Compound & Symmetry & System & Method & Remark & Result \\
\hline
diffusion of the interstitial O along the Σ5 (310)[001] symmetric tilt grain boundary in CsCl-type RhAl & - & - & PBEsol & not checked against measurements & ΔEm ([001]) 0.89 eV; ΔEm ([1-30]) 3.06 eV; migration barrier along the easiest direction, referenced to bulk 0.63 eV; migration barrier in the easiest direction minus the bulk's, plus the segregation energy -2.11 eV \\
HfN (hafnium nitride) & Fm-3m & vacancy-mediated Ca diffusion, occupying the Hf lattice site, associated with a missing Hf atom & optB86b-vdW on r²SCAN geometries & not checked against measurements; activation energies built on it missed their lab check & Em (3D) 4.79 eV; highest saddle-point energy for solute jumps, relative to the most stable solute–vacancy pair 3.65 eV \\
ZrB2 (zirconium diboride) & P6/mmm & vacancy-mediated Y diffusion, occupying the Zr lattice site, associated with a missing Zr atom & PBEsol on r²SCAN geometries & not checked against measurements; activation energies built on it missed their lab check & in-plane migration barrier, (001) plane 6.09 eV; upper bound on the 3D migration barrier 8.85 eV; highest saddle-point energy for solute jumps, relative to the most stable solute–vacancy pair 4.86 eV \\
V2AlC (vanadium aluminum carbide) & P6_3/mmc & vacancy-mediated Ca diffusion, occupying the Al lattice site, associated with a missing Al atom & RPBE on r²SCAN geometries & not checked against measurements; an upper bound; activation energies built on it missed their lab check & in-plane migration barrier, (001) plane 0.67 eV; highest saddle-point energy for solute jumps, relative to the most stable solute–vacancy pair 0.14 eV \\
TiSi (titanium monosilicide) & Pnma & Sb interstitial migration, lattice constants b < c < a & optB86b-vdW on r²SCAN geometries & not checked against measurements & migration barrier Em (∥ [100]) 2.06 eV; Em (3D) 2.92 eV; formation energy of the highest transition state for Sb migration, referenced to bulk Sb 7.68 eV; E_int − E_min, with E_int for the true interstitial and E_min for the lowest-energy form, on a host site 2.31 eV; migration barrier for purely interstitial diffusion, without occupying a host lattice site 0.62 eV \\
Os (osmium) & P6_3/mmc & vacancy-mediated La diffusion, occupying the Os lattice site, associated with a missing Os atom & r2SCAN & not checked against measurements & in-plane migration barrier, (001) plane 4.19 eV; upper bound on the 3D migration barrier 4.29 eV \\
Mo2C (dimolybdenum carbide) & Pbcn & vacancy-mediated Cr diffusion, Mo-site substitution plus Mo vacancy, a < c < b cell convention & PBEsol on r²SCAN geometries & not checked against measurements; activation energies built on it missed their lab check & migration barrier Em (∥ [100]) 2.80 eV; upper bound on Em for in-plane migration in (010) 2.81 eV; upper bound on the 3D migration barrier 2.85 eV; highest saddle-point energy for solute jumps, relative to the most stable solute–vacancy pair 2.53 eV \\
diffusion of the pair of substitutional Cl and a vacancy on Cu sites along the (112)[1-10] symmetric tilt grain boundary in θ-CuAl2 & - & - & RPBE & not checked against measurements; a path might leave an antisite behind; a lower path may exist & ΔEm ([1-10]) 2.21 eV; ΔEm ([11-1]) 2.21 eV \\
MoP (molybdenum phosphide) & P-6m2 & vacancy-mediated Ag diffusion, occupying the P lattice site, associated with a missing P atom & optB86b-vdW on r²SCAN geometries & not checked against measurements; activation energies built on it missed their lab check & in-plane migration barrier, (001) plane 1.78 eV; upper bound on the 3D migration barrier 4.28 eV; highest saddle-point energy for solute jumps, relative to the most stable solute–vacancy pair 1.53 eV \\
diffusion of the pair of substitutional Sb and a vacancy on Si sites along the (131) twin boundary in C54 TiSi2 & - & lattice parameters labelled so that a < b < c & r2SCAN & not checked against measurements & ΔEm ([10-1]) 1.80 eV; in-plane diffusion barrier normal to [10-1] 2.11 eV; migration barrier along the easiest direction, referenced to bulk 0.91 eV; migration barrier in the easiest direction minus the bulk's, plus the segregation energy -0.45 eV \\
anatase titanium dioxide & - & He interstitial migration, path: the lowest for long-range travel, charge 0 & PBEsol & not checked against measurements & migration barrier Em 0.20 eV; migration volume (positive if pressure raises the barrier) 1.5 Å^3; strain derivative of the migration barrier for biaxial strain in the (001) plane (tensile positive) 25 meV/%; lowest (signed) strain coefficient of the migration energy among orientations, under uniaxial tension along [100] -9 meV/%; highest change in migration barrier per unit tensile strain over all orientations, uniaxial stress along [100] 30 meV/% \\
sinoite (disilicon dinitride oxide) & - & B interstitial migration, path: the lowest for long-range travel along one line, charge +3 & PBEsol & not checked against measurements & migration barrier Em 1.48 eV \\
NbSi2 & P6222 & Os migration by the interstitial mechanism & RPBE on r²SCAN geometries & not checked against measurements & migration barrier Em (∥ [001]) 1.75 eV; Em (3D) 1.88 eV; formation energy of the highest transition state for Os migration, referenced to bulk Os 4.71 eV \\
cubic yttria & Ia-3 & vacancy-assisted diffusion of substitutional Zn on Y sites, path: the lowest for long-range travel, charge -4 & r2SCAN & the pair may not be bound; not checked against measurements & migration barrier Em 2.40 eV \\
sphalerite (zinc sulphide) & - & vacancy-assisted diffusion of substitutional Cu on Zn sites, path: the lowest for long-range travel, charge -2 & HSE06 & not checked against measurements & migration barrier Em 1.34 eV; migration volume (positive if pressure raises the barrier) -3.1 Å^3; strain derivative of the migration barrier for biaxial strain in the (001) plane (tensile positive), minimum over orientations -10 meV/%; rate of change of the diffusion barrier with equibiaxial tensile strain in the (001) plane, highest value over orientations 56 meV/%; lowest (signed) strain coefficient of the migration energy among orientations, under uniaxial tension along [110] -18 meV/%; highest change in migration barrier per unit tensile strain over all orientations, uniaxial stress along [110] 36 meV/% \\
Nb & Im-3m & Au migration by the vacancy mechanism, path: the lowest for long-range travel, on Nb's site, paired with a vacancy of Nb & PBEsol & an unconfirmed saddle & migration barrier Em 1.00 eV \\
AlOs & Pm-3m & vacancy-mediated Ti diffusion, occupying the Al lattice site, associated with a missing Al atom & r2SCAN & not checked against measurements; activation energies built on it missed their lab check & Em (3D) 4.58 eV; highest saddle-point energy for solute jumps, relative to the most stable solute–vacancy pair 4.58 eV \\
NbC (niobium monocarbide) & Fm-3m & Sb interstitial migration & PBEsol on r²SCAN geometries & not checked against measurements; the ideal crystal is unstable in this method; a lower path may be missing & Em (3D) 4.55 eV; formation energy of the highest transition state for Sb migration, referenced to bulk Sb 15.65 eV; migration barrier for purely interstitial diffusion, without occupying a host lattice site 1.49 eV \\
TiN (titanium nitride) & Fm-3m & vacancy-mediated Sb diffusion, occupying the N lattice site, associated with a missing N atom & optB86b-vdW on r²SCAN geometries & not checked against measurements; activation energies built on it missed their lab check & Em (3D) 3.06 eV; highest saddle-point energy for solute jumps, relative to the most stable solute–vacancy pair 2.14 eV \\
C (carbon) & Fd-3m & vacancy-assisted diffusion of substitutional Se on C sites, path: the lowest for long-range travel, charge 0 & PBEsol & depends on the cell's size & migration barrier Em 8.45 eV \\
WC & P-6m2 & Ir migration by the vacancy mechanism, on C's site, paired with a vacancy of C & optB86b-vdW on r²SCAN geometries & not checked against measurements; activation energies built on it missed their lab check & in-plane migration barrier, (001) plane 3.95 eV; upper bound on the 3D migration barrier 4.98 eV; highest saddle-point energy for solute jumps, relative to the most stable solute–vacancy pair 3.95 eV \\
Ti2AlC & P63/mmc & Cr migration by the interstitial mechanism & r2SCAN & not checked against measurements & in-plane migration barrier, (001) plane 0.24 eV; upper bound on the 3D migration barrier 5.35 eV; formation energy of the highest transition state for Cr migration, referenced to bulk Cr 2.24 eV \\
Ti2CN & I4_1/amd & Ta interstitial migration, ordered alloy & r2SCAN & not checked against measurements & migration barrier Em (∥ [100]) 2.08 eV; upper bound on the 3D migration barrier 2.85 eV; formation energy of the highest transition state for Ta migration, referenced to bulk Ta 11.19 eV \\
cubic boron arsenide & F-43m & Mn interstitial migration, path: the lowest for long-range travel, charge +1 & PBEsol & not checked against measurements & migration barrier Em 1.72 eV; migration volume (positive if pressure raises the barrier) 5.9 Å^3; strain derivative of the migration barrier for biaxial strain in the (001) plane (tensile positive), minimum over orientations -83 meV/%; rate of change of the diffusion barrier with equibiaxial tensile strain in the (001) plane, highest value over orientations -73 meV/%; lowest (signed) strain coefficient of the migration energy among orientations, under uniaxial tension along [110] -100 meV/%; highest change in migration barrier per unit tensile strain over all orientations, uniaxial stress along [110] 27 meV/% \\